AuLi₃ (Fm3̄m) by PET-OMat-S (machine-learned potential) => lowest optical phonon at the zone centre (negative if imaginary) 159.0 cm⁻¹